DFT results

zinc-blende GaAs in F-43m, interstitial Ar by DFT (r2SCAN) → Ar–Ga nearest-neighbour bond length for charge 0 2.61 Å